Computed values

Q: What does PBE give for a neutral Cd vacancy in spinel CdIn2O4 (Fd-3m) (28-atom cell, from the pure elements)?
A: The formation enthalpy is 5.4 eV.

Q: What does PBE give for a thin (100)-oriented layer of ordered Ga₀.₈Al₀.₂P (film thickness ~9 Å, {310}-oriented with respect to the parent cubic axes, B in place of the outermost Ga)?
A: The theoretical direct band gap is 0.951 eV.

Task: estimate the PBEsol result for the (100) surface plane of ordered Zr₀.₅Ti₀.₅N (Pmmn, #59) (9.3-Å-thick slab).
Answer: density of states within about 0.2 eV of the Fermi energy 0.455 states/eV per atom

Task: estimate the HSE06@PBE result for an atomically thin sheet of ordered In₀.₅Ga₀.₅S (R3m, #160) (3L) (remark: doubtful).
Answer: EA 4.8 eV

Q: What does MS2 give for a neutral H interstitial in Ga13C2 (R-3m) (30-atom cell)?
A: The density of states within about 0.4 eV of the Fermi energy is 0.203 states/eV per atom.

Task: estimate the PBEsol result for a neutral germanium-site vacancy (site 3 of 11) in PbGe₁₁ (P3m1, #156) (in the germanium-rich limit, using a cell of 48 atoms).
Answer: formation enthalpy -0.1 eV

Task: estimate the RPBE+D3 result for substitutional indium on the cadmium site in cadmium(II) telluride (CdTe) (1 in every 16 substituted).
Answer: theoretical maximum gap around the Fermi energy 0.719 eV and theoretical energy of the lowest unoccupied state relative to the highest occupied state 0.000 eV
Experimentally, undoped CdTe (F-43m) has a band gap of 1.5 eV (bulk).

Q: What does PET-OMat-S (machine-learned potential) give for thortveitite-type cadmium pyrovanadate?
A: The K_0 is 81 GPa.

Q: What does PW91 give for the (11-20) surface plane of ordered In₀.₅Ga₀.₅P₀.₅Sb₀.₅ (R3m, #160) (4.2-Å-thick slab)?
A: The theoretical direct band gap is 1.697 eV.

Task: estimate the TPSS result for zinc monoselenide (ZnSe).
Answer: theoretical bandgap 1.5 eV
Measurements on it find a band gap of 2.7 eV (p-type).

Task: estimate the PBEsol result for Cd substituting for Al in In3AlP4 (P-42m) (under -2.4% of biaxial strain in the (001) plane, 1 in 4) (remark: doubtful).
Answer: energy of substitution 1.7 eV

Q: What does PBEsol give for the (111) surface plane of cuprite red copper oxide (7.3-Å-thick slab)?
A: The EA is 4.3 eV.
When Cu2O (Pn-3m) is measured, the electron affinity is 3.1 eV (approximate value).